First-principles data

According to harmonic transition-state theory on r²SCAN+rVV10//rev-vdW-DF2, the dissociation of adsorbed BF2 into adsorbed BF and F on Mo(110) (remark: the same calculation in rev-vdW-DF2 missed its lab check on barriers) has a log10 k_fwd (s⁻¹) at 200 °C of 9.7, a log10 k_fwd (s⁻¹) at 300 °C of 10.2, a log10 k_fwd (s⁻¹) at 400 °C of 10.5 and a 300 °C reverse rate constant per site at unit coverages, log10(k/s⁻¹) of 5.0.
At the harmonic transition-state theory on optB88-vdW//rev-vdW-DF2 level, the reaction CHCHCO* → CCHCO* + H* on Ru(0001) (remark: the same calculation in rev-vdW-DF2 missed its lab check on barriers) shows a log10 k_fwd (s⁻¹) at 200 °C of 9.7, a log10 k_fwd (s⁻¹) at 300 °C of 10.3, a log10 k_fwd (s⁻¹) at 400 °C of 10.8 and a 300 °C reverse rate constant per site at unit coverages, log10(k/s⁻¹) of 8.3.
According to harmonic transition-state theory on RPBE//rev-vdW-DF2, the reaction CHNC* → CH* + CN* on Ir(111) has a log10 k_fwd (s⁻¹) at 200 °C of 3.8, a log10 k_fwd (s⁻¹) at 300 °C of 5.4, a log10 k_fwd (s⁻¹) at 400 °C of 6.6 and a 300 °C reverse rate constant per site at unit coverages, log10(k/s⁻¹) of -0.6.
At the harmonic transition-state theory on rev-vdW-DF2 level, the ligand-dissociation step Rh(cyclo[CCHCHCHCH])* ⟶ Rh* + cyclo[CCHCHCHCH]* at the Rh(111) surface (remark: this method missed its lab check on barriers) shows a log10 k_fwd (s⁻¹) at 200 °C of 3.1, a log10 k_fwd (s⁻¹) at 300 °C of 4.8, a log10 k_fwd (s⁻¹) at 400 °C of 6.0 and a 300 °C reverse rate constant per site at unit coverages, log10(k/s⁻¹) of 11.6.
According to harmonic transition-state theory on r²SCAN+rVV10//rev-vdW-DF2, the surface step SiF2I(ads) → SiF2(ads) + I(ads) on CsCl-structured RuSi(110) with mixed Ru/Si termination (remark: the same calculation in rev-vdW-DF2 missed its lab check on barriers) has a log10 k_fwd (s⁻¹) at 200 °C of 10.0, a log10 k_fwd (s⁻¹) at 300 °C of 10.5, a log10 k_fwd (s⁻¹) at 400 °C of 10.8 and a 300 °C reverse rate constant per site at unit coverages, log10(k/s⁻¹) of 9.4.